First-principles data

hydroxylated monoclinic HfO2(-111), with 2.3 terminal OH and 2.3 bridging OH per nm², HfCl4 adsorbed on a full inhibitor layer of (dimethylamino)trimethylsilane (bound by SiMe3(NMe2) + H* → SiC3H9* + C2H7N; 3.1 per nm²), less one molecule per cell,, 1.31 nm² cell, gas at 10 Pa
functional: transition-state theory on optB88-vdW//r2SCAN+rVV10
remark: not checked against measurements; the reference layer relaxed to a lower form; with estimated vibrations
log10 of the equilibrium fractional coverage by the intact molecule, ignoring reactions (250 °C): 0.0

amorphous SiO2 with 4.1 OH per nm², carrying the product of O-H* + Mo(MeCp)(CO)2(NO) → O-Mo(CO)2(NO)* + MeCpH, H2 adsorbed, cell footprint 1.45 nm², gas pressure set to 10 Pa
functional: transition-state theory on optB88-vdW//r2SCAN+rVV10
remark: not checked against measurements; one patch of a glass that a learned potential made; the slab has a lower form
log10 of the equilibrium fractional coverage by the intact molecule, ignoring reactions (250 °C): -8.2

bare TiN(100), dicobalt hexacarbonyl tert-butylacetylene adsorbed on a full inhibitor layer of aniline (bound by aniline → C6H6N* + ½ H2; 4.5 per nm²), 1.78 nm² cell, gas at 10 Pa
functional: transition-state theory on r2SCAN+rVV10
remark: not checked against measurements; with estimated vibrations
log10 of the equilibrium fractional coverage by the intact molecule, ignoring reactions (250 °C): -9.9